Computed values

Compound	Symmetry	System	Functional	Remark	Result
am-Al<sub>2</sub>O<sub>3</sub> with a surface OH concentration of 7.2 per nm²	-	Mo atom (bonded to 4 N) of intact adsorbed Mo(NMe2)4, surface coverage 0.90 nm⁻²	HSE06 ΔSCF on r2SCAN+rVV10 geometries	its lab check passed, but had no case like this; one small patch, and a learned potential made the glass; the surface is metastable, as it has a lower form; its calibration, in a metal, may not carry over; at best metastable, as a reacted form is lower; less sure for a transition metal in a compound	molybdenum 3d5/2 ionisation energy referred to the adsorbate-free surface's vacuum level after calibration against a single measured line 234.93 eV
oxygen-deficient Pb-doped rutile TiO<sub>2</sub> (2 Ti-site Pb and 2 O vacancies in 8 f.u.)	-	lowest-energy config. found, stress = 0, SG Cm, ideal rutile axes, a ≤ b	DFT-PBEsol	not checked against measurements; the rutile cell is probably only metastable; the rutile cell is partly reconstructed; undoped rutile TiO2 comes out much too soft; includes local shifts around the defects	mean Ti polar displacement along the a axis 0.020 Å; average polar displacement of Ti along b 0.020 Å; mean polar off-centring of titanium along the c axis 0.104 Å
am-Ga<sub>2</sub>O<sub>3</sub>	-	Ga atom (with a share of the trapped electrons; neighbours O at 1.87, 1.87 and 1.88 Å; nearest metal Ga at 2.38 Å; 4.71 Å from the defect) at interstitial H (charge -1; as a hydroxyl; nearest metals Ga at 2.4 Å, Ga at 2.4 Å, Ga at 2.8 Å, Ga at 3.0 Å and Ga at 3.3 Å)	DFT (r2SCAN)	a learned potential made the glass; metals trap two of the electrons, and in HSE06 such forms are almost never as stable as charge +1; includes a lasting rearrangement of the glass	defect-induced increase in the s-electron population of the atom's sphere 0.10
am-InGaZnO<sub>4</sub>	-	O atom (bonded to 1 In and 2 Zn; 3.68 Å from the defect) at interstitial H (charge -1; as a hydroxyl; nearest metals Zn at 2.2 Å, Ga at 2.2 Å, Ga at 2.6 Å, Zn at 2.8 Å and In at 3.1 Å)	DFT (r2SCAN)	not checked against measurements; a learned potential made the glass; metals trap two of the electrons, and in HSE06 such forms are almost never as stable as charge +1; includes a lasting rearrangement of the glass; without the cell's charged background, about 0.2 eV higher per unit of positive charge; with the core hole its sign may differ	initial-state contribution to the O 1s binding energy shift from the average over O atoms in the defect-free film -0.40 eV; initial-state oxygen 1s core-electron binding energy minus that of the same atom without the defect -0.09 eV
S + Ge system (two neutral atoms in free space)	-	zero of energy at infinitely separated atoms, lowest electronic state obtained	scalar-relativistic PBE0	not checked against measurements	interaction potential at an internuclear distance of 0.5 Å 1010.9 eV; interaction potential at an internuclear distance of 0.6 Å 559.4 eV; interaction potential at an internuclear distance of 0.7 Å 316.8 eV; interaction potential at an internuclear distance of 0.8 Å 190.7 eV; interaction potential at an internuclear distance of 0.9 Å 120.6 eV; interaction potential at an internuclear distance of 1 Å 78.06 eV
the fourth transition state in the aqueous cleavage of the Si-Ge bond of Si(OSiH3)2(GeH3)-GeH3 (a cluster model of SiGe under its native oxide) by F⁻	-	3 further explicit waters, etchant at 1 mol/L, associative path; at this point: H transfer	B3LYP-D4/C-PCM	-	internuclear distance of the scissile Si–Ge bond to the leaving group 4.190 Å; magnitude of the imaginary wavenumber 1119 1/cm
Rb2Zn5Sb4	Cmcm	r2SCAN structure, axes b < a < c	DFT-PBEsol	without dispersion, so weakly bound layers or chains may lie too far apart; its Fermi surface is small, so slight doping could change this greatly; it has a gap, or nearly one, in some functional, so may be no metal	v<sub>F</sub> (Fermi-surface average) 4.96 ×10⁵ m/s
amorphous 1:4:1 indium-gallium-zinc oxide	-	Ga atom (bonded to 4 O; 2.45 Å from the defect) at interstitial H (charge +1; as a hydroxyl; nearest metals In at 2.4 Å, Ga at 2.5 Å, Ga at 2.6 Å, Ga at 2.8 Å and Ga at 3.0 Å)	HSE06 on r2SCAN geometries	such values missed their lab check; a learned potential made the glass	⁷¹Ga QCC (C_Q) -11.2 MHz
wurtzite-structure AlN containing 12.5 at.% magnesium and 12.5 at.% zirconium relative to total cations	-	fully relaxed, single Al<sub>36</sub>Mg<sub>6</sub>Zr<sub>6</sub>N<sub>48</sub> SQS, single domain	r2SCAN+rVV10	not checked against measurements	elastic constant C<sub>11</sub> 330 GPa; elastic constant C<sub>12</sub> 144 GPa; elastic constant C<sub>13</sub> 121 GPa; elastic constant C<sub>33</sub> 248 GPa; elastic constant C<sub>44</sub> 105 GPa
H transfer from EtCp* to the Ru(0001) surface to form cyclo[C(CHCH<sub>3</sub>)CHCHCHCH]* and H*	-	-	RPBE//rev-vdW-DF2	not checked against measurements	energy change of the surface reaction, each species adsorbed on its own -0.48 eV
bare RuAl(110) surface	-	O atom (bonded to O, and to Ru of the surface; one of 2 alike) of intact adsorbed O2, surface coverage 1.00 nm⁻²	r2SCAN ΔSCF on r2SCAN+rVV10 geometries	not checked against measurements; at best metastable, as a reacted form is lower	O 1s chemical shift from oxygen bonded to 2 H in the free H<sub>2</sub>O molecule, vacuum-referenced by adding the adsorbate-free surface's work function -4.31 eV; initial-state component of the O 1s XPS chemical shift with respect to O coordinated by 2 H in gaseous H<sub>2</sub>O, after addition of the adsorbate-free substrate's work function 2.21 eV; relaxation contribution to the O 1s chemical shift relative to O bonded to 2 H in the free H<sub>2</sub>O molecule, after addition of the adsorbate-free substrate's work function -6.52 eV
SZn	F-43m	slip by 1/2[1-10] on the (111) plane, shuffle set, ε<sub>xx</sub> = ε<sub>yy</sub> = +2% with x and y in the slip plane	PBEsol on r2SCAN geometries	not checked against measurements	unstable SFE with out-of-plane relaxation only 972 mJ/m²
the aqueous equilibrium [Ge(OH)6]²⁻ + C2H4O2 ⇌ [Ge(C2H3O2)(OH)5]²⁻ + H2O	-	ligand, in any protonation state: acetate	ωB97M-V/C-PCM//B3LYP-D4 with no outer waters	not checked against measurements, and ωB97M-V/SMD's mean absolute error on binding constants is 8.1 log units	log10 equilibrium constant (25 °C) 8.3
Co	Fm-3m	free-standing 1.21 nm thick (100) film, 7 atomic layers	r2SCAN on rescaled PBEsol geometries	not checked against measurements	energy per atom relative to the bulk crystal at 0 K 0.268 eV/atom; (E − E<sub>bulk</sub>)/A at 0 K (A the nominal surface area) 2.44 J/m2
amorphous Ga-Zn-O with Ga:Zn = 5:1	-	O atom (bonded to 2 Ga and 1 Zn at 1.89 to 1.91 Å), sample 1, generated by quenching, no defect introduced	DFT (r2SCAN)	such values missed their lab check; a learned potential made the glass	¹⁷O quadrupolar coupling constant C_Q 4.20 MHz; quadrupolar asymmetry parameter η<sub>Q</sub> 0.53
alpha-quartz SiO2	P3221	Mg on Si's site next to N on O's site, charge +1, C1 symmetry, local vibrational mode: the only one, mainly a stretch of O-N	DFT (r2SCAN)	-	fraction of the mode's kinetic energy localized on the defect's N atom 0.55; modal KE fraction (O neighbour, 1.26 Å from defect N) 0.43; angle between the c axis and the displacement of the defect N atom 28 degrees
gas-phase conversion of Ni(CH<sub>2</sub>CHCH<sub>2</sub>)<sub>2</sub> to Ni(CH<sub>2</sub>CHCH<sub>2</sub>)(HCOO) via protonolysis by HCOOH with release of CH<sub>3</sub>CHCH<sub>2</sub>	-	-	transition-state theory with Eckart tunneling on PBE0-D3(BJ)//ωB97X-D3(BJ)	the same calculation in ωB97M-V missed its lab check on rates	log₁₀ of the second-order rate constant (cm³ molecule⁻¹ s⁻¹) in the infinite-pressure limit at 100 °C -18.6; log₁₀ of the second-order rate constant (cm³ molecule⁻¹ s⁻¹) in the infinite-pressure limit at 200 °C -17.8; log₁₀ of the second-order rate constant (cm³ molecule⁻¹ s⁻¹) in the infinite-pressure limit at 300 °C -17.3; log₁₀ of the second-order rate constant (cm³ molecule⁻¹ s⁻¹) in the infinite-pressure limit at 400 °C -16.8
a-Si<sub>3</sub>N<sub>4</sub> (4.3 NH<sub>2</sub>/nm², 4.3 NH/nm²) after the reaction N-H* + MoO<sub>2</sub>Br<sub>2</sub> → N-MoO<sub>2</sub>Br* + HBr	-	reaction MoO2Br* + H2 → MoHOBr(OH)*, supercell area of 1.16 nm²	ωB97M-V//r2SCAN+rVV10	not checked against measurements; its edge-sharing tetrahedra may be unusually reactive; one patch of a glass that a learned potential made; the precursor's own reaction is doubtful; the slab has a lower form	E(adsorbed products) − E(separated reactants) 0.44 eV
polar orthorhombic (Pca21) ZrO2 with Y on 6.25% of the cation sites and compensating vacancies on 1.56% of the O sites	-	(001) film at 0% biaxial strain, one quasi-random Zr30Y2O63 cell	r2SCAN+rVV10	not checked against measurements	average low-frequency dielectric constant at constant strain 25.2; out-of-plane static dielectric constant at fixed strain 28.2; mean optical dielectric constant 4.97; static dielectric constant along the long a axis at fixed strain 21.2; ε<sub>22</sub>(0), electronic plus ionic, at fixed strain 26.3; static k value along the polar c axis at fixed strain 28.2
SiN* dissociation to N* and Si* on the Al-terminated Al<sub>3</sub>Ti(110) surface	-	-	r2SCAN+rVV10//rev-vdW-DF2	not checked against measurements	energy change of the surface reaction, each species adsorbed on its own -0.01 eV
MoOF adsorbed on Mo(110) with an C precoverage of 8.9 nm⁻²	-	A = 1.12 nm²	rev-vdW-DF2	the surface itself rearranges; the layer rearranges into a higher form than its reference, and a lower one may exist; an adsorbed state may be short-lived; the layer has a lower arrangement that the search missed; may include a further rebuilding of the surface	Bader net charge Q<sub>ads</sub> -0.74 e; change in work function due to adsorption -0.31 eV; highest harmonic wavenumber of the adsorbate 465 1/cm
p(2×2)-O/Ir(111) (0.25 ML, fcc hollow)	-	C atom (bonded to 3 H and Al; one of 2 alike) of intact adsorbed AlMe2Cl, surface coverage 0.98 nm⁻²	r2SCAN on r2SCAN+rVV10 geometries	at best metastable, as a reacted form is lower	initial-state Bader charge of C (no core hole) -0.70 e; final-state Bader charge of C, including the core-hole charge -1.36 e; increase in the adsorbate's Bader electron population with the core hole (an overestimate of the charge transfer) 0.26
Mo(CO)6 adsorbed on Si(100)-(2×1), with one Cl on each dimer atom	-	coverage 0.85 per nm², intact	ωB97M-V//r2SCAN+rVV10	not checked against measurements	adsorption energy E<sub>ads</sub> (negative = exothermic) -0.36 eV
the gas-phase reaction SnH3(OMe) → SnH2(OMe) + H	-	-	a collision-limit estimate on r2SCAN-D4//PBE0-D3(BJ)	not checked against measurements	log10 of the upper-bound first-order rate constant (s⁻¹) in the high-pressure limit at 200 °C -15.6; log10 of the upper-bound first-order rate constant (s⁻¹) in the high-pressure limit at 300 °C -9.9; log10 of the upper-bound first-order rate constant (s⁻¹) in the high-pressure limit at 400 °C -5.9
monoclinic HfO<sub>2</sub>	-	interstitial N atom neighboring an interstitial H atom, charge -1, spin 1/2, about C1 symmetry, nucleus: O with 3 Hf at 2.03 to 2.06 Å, 4.36 Å from the atom with the most spin	hybrid DFT (HSE06)	this charge is never the stable one	smallest-magnitude principal value of the ¹⁷O hyperfine tensor -5.79 MHz; ¹⁷O principal hyperfine coupling constant (middle by magnitude) -5.91 MHz; largest-magnitude principal value of the ¹⁷O hyperfine tensor -17.1 MHz; core-polarization contribution to the ¹⁷O isotropic hyperfine coupling constant 2.92 MHz
(100)-oriented TiO<sub>2</sub>/HfO<sub>2</sub> superlattice in the rutile structure	-	P2/m, 5:1 cation planes per period, zero-stress geometry, ideal rutile frame, monodomain, fixed strain, 0 K	DFT (LDA)	the same calculation in r2SCAN+rVV10 missed its lab check; the rutile cell can't hold a distortion that may lower it; functionals disagree on whether it's polar; undoped rutile TiO2 comes out much too soft	ε<sub>r</sub> (E ⊥ layers, between ±1 MV/cm) 106; field-induced out-of-plane polarization at 1 MV/cm 9.30 μC cm⁻²; volumetric energy density on charging to 1 MV cm⁻¹ perpendicular to the layer planes 4.57 J/cm³
the aqueous oxidation of the Si-Si bond of Si(OSiH3)2(SiH3)-SiH3 (a cluster model of silicon under its native oxide) by peracetic acid	-	3 further explicit waters, etchant at 1 mol/L, multistep oxidation	ωB97M-V/SMD//B3LYP-D4	this method missed its lab check	ΔG(separated reactants → reactant complex) at 25 °C 27.8 kJ mol⁻¹; Gibbs activation energy ΔG‡ of TS1 measured from the separate reactants (3 H transfers with formation of the Si-O bond, 25 °C) 71.4 kJ mol⁻¹; Gibbs free energy of the intermediate (adduct) relative to the separated reactants at 25 °C 71.1 kJ mol⁻¹; Gibbs free energy of TS2 (Si–O bond formation, Si–Si and O–O bond cleavage) relative to the separated reactants at 25 °C 88.1 kJ mol⁻¹; relative Gibbs energy of the post-reaction complex (25 °C, separated reactants as zero) -526.4 kJ mol⁻¹
Ge-doped wurtzite AlN with Ge on 6.25% of cation sites and charge-compensating vacancies on 2.08% of cation sites	-	stress-free, Al<sub>44</sub>Ge<sub>3</sub>N<sub>48</sub> SQS supercell, one configuration	r2SCAN+rVV10	-	mean in-plane Born effective charge of Al (plane normal to c) 2.54 e; mean Born effective charge of aluminum parallel to the c axis 2.70 e; mean in-plane Born effective charge of Ge (plane normal to c) 3.03 e; mean Born effective charge of germanium parallel to the c axis 3.19 e; mean in-plane Born effective charge of N (plane normal to c) -2.52 e; mean Born effective charge of nitrogen parallel to the c axis -2.67 e
clean (110) surface of tungsten	-	reaction HfCp(NMe2)3 → Hf(C5H5)(NMe2)2* + NMe2* (HfCp(NMe2)3 = (cyclopentadienyl)tris(dimethylamido)hafnium), supercell area of 1.13 nm²	optB88-vdW//r2SCAN+rVV10	r2SCAN+rVV10 missed its lab check on barriers; crowded by its periodic images; the adsorbed molecule has a nearly broken bond	barrier height measured from the adsorbed state 0.95 eV
α-quartz GeO<sub>2</sub>	P3<sub>1</sub>21	Ga substituting for Ge	hybrid DFT (HSE06)	not checked against measurements	0–0 transition energy for electron capture starting from charge state 0 4.24 eV; lattice relaxation energy for electron capture by the 0 charge state 1.40 eV; ⟨ħω⟩ (e⁻ capture, initial q = 0) 59 meV; lower bound to the Huang-Rhys S factor for electron capture at a centre in charge state 0 23.6; classical activation energy for non-radiative electron capture by a centre of charge 0 1.45 eV; vertical emission energy for radiative electron capture by the 0 state 2.84 eV
decomposition of adsorbed CHNH to adsorbed CH and adsorbed NH on Al/Ir-terminated IrAl(110)	-	-	rev-vdW-DF2	-	carbon-nitrogen distance in the activated complex (bond being broken) 1.92 Å; modulus of the imaginary harmonic frequency of the transition structure on a rigid slab 516 1/cm; Bader charge on the adsorbate in the transition state (net) -1.29 e; ΔE<sub>ZPE</sub>‡ for the forward reaction -0.09 eV
free-standing ZrO<sub>2</sub> slab (parent phase: antipolar orthorhombic Pbca, orientation: (211), cation layers: 5)	-	hkl in the 10.1 × 5.3 × 5.1 Å cell setting, 4 H<sub>2</sub>O/91 Å² adsorbed on each face	r2SCAN on r2SCAN+rVV10 geometries	not checked against measurements	relative energy (references: bulk monoclinic P21/c and free H<sub>2</sub>O, 0 K) 126.4 meV per cation; E<sub>rel</sub> of the parent crystal (reference: bulk monoclinic P21/c) 39.8 meV per cation